First-principles data

At the r2SCAN level, the (010) facet of HfIrAl2 (#63) (14.3 Å film) shows a work function Φ of 3.64 eV. According to PBEsol, the (100) facet of K2CdGeO4 (#82) (5.9 Å film) has an E_surf of 0.32 J/m². According to HSE06, RbKMn2F6 (#121) (remark: not the ground state) has a largest single-site spin moment (m_max) of 4.652 Bohr magnetons. At the HSE06 level, BeZnCd2SeTe3 (#8) shows a G_VRH of 20.67 GPa, an E_Hill of 54.15 GPa, a mixing energy relative to BeZn3SeTe3 and BeCd3SeTe3 in the Cm structure of 6.542 meV per atom, a Poisson's ratio (Hill) of 0.310, an aggregate compressional wave velocity VP of 3.690 km s⁻¹ and a polycrystalline transverse sound velocity of 1.937 km s⁻¹. At the r2SCAN level, the (11-20) surface of La3ZnN (R-3c) (3.5 Å film) shows a calculated energy gap of 0.00 eV. According to r2SCAN, a neutral Ru vacancy defect (Va_Ru) in VRuCoGa (#99) (32-atom cell, from the pure elements) has a defect formation enthalpy ΔHf of 2.01 eV. According to HISS+SOC, the (010) facet of InGa3AlSb5 (#8) (6.6 Å film) has a calculated direct band gap of 0.893 eV. At the WC level, Zn substituting for Pt (next to 8 Pt and 4 Rh) in Rh3Pt5 (I4/mmm) (5% Zn) shows an average DOS within approximately ±0.4 eV of the Fermi level of 1.511 states/eV per atom. According to MS1, the (101) facet of Rh3Si (#140) (10.8 Å film) has a work function Φ of 4.79 eV. According to GLLB-SC, PbClI (#156) has a calculated direct band gap of 4.527 eV. At the MS-B86bl level, a Pb-for-Sc substitution (Pb_Sc) in zircon ScVO4 (12.5% Pb) shows a cell spin magnetic moment of 1 Bohr magnetons and a largest single-site spin moment (m_max) of 0.314 Bohr magnetons. According to vdW-DF-C09, the (100) facet of FePtCu2 (#119) (7.4 Å film) has a calculated energy gap of 0.00 eV.